Computed values

## the gas-phase reaction WOCl4(C2H4) → WOCl4 + C2H4
ωB97M-V//PBE0-D3(BJ) results
remark: this method missed its lab check; a ligand is only loosely held
BDE at 298 K: 25.9 kJ mol⁻¹
Gibbs free energy of reaction at 298 K and 1 bar: -15 kJ mol⁻¹
Gibbs free energy of reaction at 500 K and 1 bar: -44 kJ mol⁻¹
Gibbs free energy of reaction at 700 K and 1 bar: -72 kJ mol⁻¹

## gas-phase reaction TaMe3 → TaMe2 + Me
PBE0-D3(BJ) results
remark: a ground state's spin is unsure
BDE at 298 K: 309.3 kJ mol⁻¹
reaction entropy at a temperature of 298 K and a pressure of 1 bar: 136 J/(mol K)

## gas-phase reaction Ti(MeCp)H3 → Ti(MeCp)H2 + H
PBE0-D3(BJ) results
remark: not checked against measurements
BDE at 298 K: 227.3 kJ mol⁻¹
reaction entropy at a temperature of 298 K and a pressure of 1 bar: 132 J/(mol K)

## gas-phase reaction NbF5(thf) → NbF5 + THF, thf: tetrahydrofuran
ωB97M-V//PBE0-D3(BJ) results
remark: not checked against measurements
BDE at 298 K: 112.8 kJ mol⁻¹
Gibbs free energy of reaction at 298 K and 1 bar: 64 kJ mol⁻¹
Gibbs free energy of reaction at 500 K and 1 bar: 30 kJ mol⁻¹
Gibbs free energy of reaction at 700 K and 1 bar: -3 kJ mol⁻¹

## gas-phase reaction ReMe(CO)5 → ReMe(CO)4 + CO
PBE0-D3(BJ) results
remark: not checked against measurements
BDE at 298 K: 162.0 kJ mol⁻¹
reaction entropy at a temperature of 298 K and a pressure of 1 bar: 164 J/(mol K)

## the gas-phase reaction ZrMe(NMe2)3 → Zr(NMe2)3 + Me
r2SCAN-D4//PBE0-D3(BJ) results
remark: not checked against measurements
BDE at 298 K: 284.3 kJ mol⁻¹

## gas-phase reaction PH2Cl → PH2 + Cl
CCSD(T)//PBE0-D3(BJ) results
BDE at 298 K: 316.4 kJ mol⁻¹

## gas-phase reaction SbCl2(NHMe) → SbCl2 + NHMe
ωB97M(2)//PBE0-D3(BJ) results
remark: not checked against measurements
BDE at 298 K: 267.3 kJ mol⁻¹

## gas-phase reaction NbF4(NEt2) → NbF4 + NEt2
CCSD(T)//PBE0-D3(BJ) results
remark: not checked against measurements
BDE at 298 K: 313.4 kJ mol⁻¹

## gas-phase reaction IrCp(C2H4)2 → Ir(C2H4)2 + Cp
CCSD(T)//PBE0-D3(BJ) results
remark: not checked against measurements
BDE at 298 K: 371.5 kJ mol⁻¹

## gas-phase reaction WF6(NHMe2) → WF6 + HNMe2
CCSD(T)//PBE0-D3(BJ) results
BDE at 298 K: 64.1 kJ mol⁻¹

## the gas-phase reaction InF3(SMe2) → InF3 + Me2S
ωB97M(2)//PBE0-D3(BJ) results
remark: this method missed its lab check
BDE at 298 K: 125.1 kJ mol⁻¹

## gas-phase reaction SnMe3(nPr) → SnMe3 + nPr
ωB97M(2)//PBE0-D3(BJ) results
BDE at 298 K: 283.7 kJ mol⁻¹

## the gas-phase reaction Sr(dmae)2 → Sr(dmae) + dmae, dmae: 2-dimethylaminoethoxo
CCSD(T)//PBE0-D3(BJ) results
remark: not checked against measurements
BDE at 298 K: 447.4 kJ mol⁻¹

## gas-phase reaction Zr(NMe2)3(OSiH3) → Zr(NMe2)3 + OSiH3
r2SCAN-D4//PBE0-D3(BJ) results
remark: not checked against measurements
BDE at 298 K: 541.7 kJ mol⁻¹

## gas-phase reaction TiCl3(hmds) → TiCl3 + hmds, hmds: bis(trimethylsilyl)amido
CCSD(T)//PBE0-D3(BJ) results
remark: not checked against measurements
BDE at 298 K: 385.7 kJ mol⁻¹

## gas-phase reaction In(thd)3 → In(thd)2 + thd, thd: 2,2,6,6-tetramethyl-3,5-heptanedionato
r2SCAN-D4//PBE0-D3(BJ) results
remark: not checked against measurements
BDE at 298 K: 378.4 kJ mol⁻¹

## gas-phase reaction GaEt3(OMe2) → GaEt3 + Me2O
CCSD(T)//PBE0-D3(BJ) results
BDE at 298 K: 55.4 kJ mol⁻¹

## gas-phase reaction Si(NHiPr)(NMe2)3 → Si(NMe2)3 + NHiPr
PBE0-D3(BJ) results
remark: not checked against measurements
BDE at 298 K: 421.9 kJ mol⁻¹
reaction entropy at a temperature of 298 K and a pressure of 1 bar: 224 J/(mol K)

## the gas-phase reaction AlH2Br → AlHBr + H
ωB97M-V//PBE0-D3(BJ) results
remark: not checked against measurements
BDE at 298 K: 353.1 kJ mol⁻¹
Gibbs free energy of reaction at 298 K and 1 bar: 317 kJ mol⁻¹
Gibbs free energy of reaction at 500 K and 1 bar: 293 kJ mol⁻¹
Gibbs free energy of reaction at 700 K and 1 bar: 267 kJ mol⁻¹

## gas-phase reaction SiF3(NHtBu) → SiF3 + NHtBu
r2SCAN-D4//PBE0-D3(BJ) results
remark: not checked against measurements
BDE at 298 K: 443.1 kJ mol⁻¹

## the gas-phase reaction Ti(NCO)4 → Ti(NCO)3 + NCO
CCSD(T)//PBE0-D3(BJ) results
remark: not checked against measurements
BDE at 298 K: 407.3 kJ mol⁻¹

## the gas-phase reaction ZnEt2(NH3) → ZnEt2 + NH3
CCSD(T)//PBE0-D3(BJ) results
remark: not checked against measurements
BDE at 298 K: 32.2 kJ mol⁻¹

## the gas-phase reaction ZnBr → Zn + Br
PBE0-D3(BJ) results
BDE at 298 K: 172.3 kJ mol⁻¹
reaction entropy at a temperature of 298 K and a pressure of 1 bar: 80 J/(mol K)

## gas-phase reaction ScHCl2 → ScCl2 + H
CCSD(T)//PBE0-D3(BJ) results
remark: not checked against measurements
BDE at 298 K: 296.4 kJ mol⁻¹

## the gas-phase reaction SiH3(CH2SiMe3) → SiH3 + CH2SiMe3
r2SCAN-D4//PBE0-D3(BJ) results
BDE at 298 K: 339.0 kJ mol⁻¹

## gas-phase reaction Bi(OtBu)3 → Bi(OtBu)2 + OtBu
PBE0-D3(BJ) results
remark: not checked against measurements
BDE at 298 K: 260.9 kJ mol⁻¹
reaction entropy at a temperature of 298 K and a pressure of 1 bar: 202 J/(mol K)

## gas-phase reaction In(OiPr)3 → In(OiPr)2 + OiPr
ωB97M(2)//PBE0-D3(BJ) results
remark: not checked against measurements
BDE at 298 K: 313.7 kJ mol⁻¹

## gas-phase reaction BBr3(SMe2) → BBr3 + Me2S
ωB97M(2)//PBE0-D3(BJ) results
remark: this method missed its lab check
BDE at 298 K: 82.8 kJ mol⁻¹

## gas-phase reaction BiCl2(NH2) → BiCl2 + NH2
PBE0-D3(BJ) results
remark: not checked against measurements
BDE at 298 K: 230.4 kJ mol⁻¹
reaction entropy at a temperature of 298 K and a pressure of 1 bar: 148 J/(mol K)

## the gas-phase reaction MnCl2 → MnCl + Cl
PBE0-D3(BJ) results
BDE at 298 K: 436.4 kJ mol⁻¹
reaction entropy at a temperature of 298 K and a pressure of 1 bar: 127 J/(mol K)

## gas-phase reaction BH2Me → BHMe + H
ωB97M-V//PBE0-D3(BJ) results
remark: not checked against measurements
BDE at 298 K: 439.8 kJ mol⁻¹
Gibbs free energy of reaction at 298 K and 1 bar: 405 kJ mol⁻¹
Gibbs free energy of reaction at 500 K and 1 bar: 381 kJ mol⁻¹
Gibbs free energy of reaction at 700 K and 1 bar: 356 kJ mol⁻¹